DFT results

monoclinic GaIn5Sb6(100) surface [C2] (t_film = 20.5 Å) was studied in TM, where its calculated direct band gap equals 0.452 eV.
A silver atom occupying a platinum lattice site in hexagonal Sn3Pt2 [P63/mmc] (with 25% silver) was studied in AM05, where its density of electronic states g(E) within roughly 0.4 eV on either side of the Fermi level equals 0.352 states/eV per atom.
Within r2SCAN, a neutral tungsten vacancy (16-fold site) in rhombohedral Ni9W4 [R-3m] (52-atom simulation cell) is found to have an average outward displacement of the defect's nearest neighbors of -0.012 angstrom and a maximum host-atom displacement of 0.083 angstrom.
A two-dimensional crystal of monoclinic SnTi2NbS8 [C2] (3-layer slab) was studied in r2SCAN, where its work function φ equals 5.76 eV.
Y2PdGe [Amm2] was studied in PBEsol, where its bulk modulus K equals 88 GPa.
Within LDA, the (100) surface of UCuSb2 [P4/nmm] (8.6 Å film) is found to have a work function φ of 4.22 eV.
A neutral Pt vacancy (8-fold site) in Ca2ZrPt3Ge4 [P-4m2] (30-atom cell) was studied in OFR2, where its density of electronic states g(E) within roughly 0.4 eV on either side of the Fermi level equals 0.473 states/eV per atom.
tetragonal Ga2Mo2Ti(100) surface [P4/mbm] (t_film = 6.7 Å) was studied in r2SCAN, where its average nearest-neighbor distance ⟨d_NN⟩ equals 2.555 angstrom, its slab thickness d between the centres of the outermost atoms equals 5.454 angstrom and its minimum interatomic distance equals 2.542 angstrom.
V2Ta3Nb2C7 [R3m] was studied in r2SCAN, where its E_form equals -0.66 eV per atom.
Within vdW-DF3-opt2, monoclinic SnPb4STe4 [Cm] (remark: doubtful: it includes the strain energy of another functional's geometry) is found to have an E_form of -0.42 eV per atom.
Within PBEsol, orthorhombic TiRb2F5(100) surface [Immm] (t_film = 10.0 Å) is found to have a magnetization M of 0.12 μ_B/atom.
Within r2SCAN, cubic Pt12W(001) surface [Im-3] (t_film = 3.7 Å) is found to have a density of electronic states g(E) within roughly 0.2 eV on either side of the Fermi level of 1.510 states/eV per atom.
tetragonal Sn2La2Sr(100) surface [P4/mbm] (t_film = 9.0 Å) was studied in LDA, where its density of electronic states g(E) within roughly 0.2 eV on either side of the Fermi level equals 1.089 states/eV per atom.
AlB2-type CrB2 [P6/mmm] was studied in r2SCAN+rVV10, where its magnetization M equals 0.63 μ_B/atom.
SrPdAg4 [P-6m2] was studied in r2SCAN, where its lattice parameter a equals 5.611 angstrom and its lattice constant c equals 4.582 angstrom.
A sulfur atom occupying an oxygen lattice site (site 7 of 8) in monoclinic Ti4La3CaO12 [Pm] (1 out of 24) was studied in r2SCAN+D3(BJ)-ATM, where its ΔE_sub equals 4.54 eV.
Within HSE06, monoclinic Ni3PdCo2(010) surface [C2/m] (t_film = 11.4 Å) is found to have a calculated energy gap of 0.00 eV.
monoclinic rubidium tetrabromoaurate(001) surface [P21/c] (t_film = 8.7 Å) was studied in PBEsol, where its surface energy per unit area equals 0.08 J m-2.
A neutral Zn vacancy in Mn2ZnC [P63/mmc] (32-atom cell) was studied in PBEsol, where its density of electronic states g(E) within roughly 0.4 eV on either side of the Fermi level equals 0.757 states/eV per atom, its spin polarization near the Fermi level equals 0.53 %, its net spin magnetization integrated over the cell equals 30.52 μB and its largest on-site spin moment equals 2.002 μB.
A selenium atom occupying an oxygen lattice site in quadruple perovskite V4Mn3CaO12 (1 out of 24) was studied in r2SCAN, where its average distance from the dopant site to its 3 nearest neighbors equals 2.296 angstrom and its volumetric strain based on volume per atom equals 4.706 %.
monoclinic MoCsO3(110) surface [P21/m] (t_film = 8.0 Å) was studied in LDA, where its largest on-site spin moment equals 0.856 μB.
FeNi5P [P4/mmm] was studied in r2SCAN+rVV10, where its density of electronic states g(E) within roughly 0.4 eV on either side of the Fermi level equals 0.476 states/eV per atom, its spin polarization near the Fermi level equals -28.26 % and its largest on-site spin moment equals 3.410 μB.
Within r2SCAN, hexagonal RhMg2Si(10-10) surface [P63/mmc] (t_film = 7.2 Å) is found to have a work function φ of 3.73 eV.
A neutral Mo-on-Se antisite (site 3 of 4) in a sheet of WMo3Se4Te4 (72-atom cell) was studied in HSE06, where its geometric thickness (center to center of the outermost atoms) equals 3.692 angstrom, its average outward displacement of the defect's nearest neighbors equals 0.030 angstrom and its maximum host-atom displacement equals 0.145 angstrom.
Within HSE06, a neutral aluminum vacancy (site 2 of 2) in rhombohedral Al2Ga4PAs5 [R3] (48-atom simulation cell) is found to have a calculated widest band gap in the vicinity of the Fermi level of 0.909 eV, a calculated HOMO-LUMO energy gap ΔE_HL of 0.134 eV and a largest on-site spin moment of 0.297 μB.
Within GAM, a neutral tantalum vacancy in tetragonal Co9WTa2 [P4/mmm] (48-atom simulation cell) (remark: doubtful: the cells may be in different spin or electronic states, so their differences needn't come from the stated change) is found to have a density of electronic states g(E) within roughly 0.4 eV on either side of the Fermi level of 0.888 states/eV per atom and a net spin magnetization integrated over the cell of 22.86 μB.
Within PBEsol, tetragonal Mo2WO6 [P42/mnm] is found to have an average volume per atom of 10.9 Å^3/atom.
A platinum atom occupying a palladium lattice site (site 1 of 5) in tetragonal Pd14MgSb [P4/mmm] (1 out of 28) was studied in r2SCAN, where its ΔE_sub equals -0.10 eV.
Within HSE06, the (10-10) surface of SnGe [P63/mmc] (11.2 Å film, hydrogen-capped) is found to have a CBM depth below vacuum of 3.73 eV.
tetragonal In8Ag(100) surface [I4/mmm] (t_film = 19.6 Å) was studied in GAM, where its density of electronic states g(E) within roughly 0.2 eV on either side of the Fermi level equals 0.439 states/eV per atom.
Within r2SCAN, monoclinic Ir5Mo(010) surface [C2/m] (t_film = 7.7 Å) is found to have a surface energy per unit area of 3.31 J m-2.
orthorhombic MgCa2AsSb [Cmc21] was studied in PET-OMAD-S+D3(BJ) (machine-learned potential), where its bulk modulus K equals 44 GPa.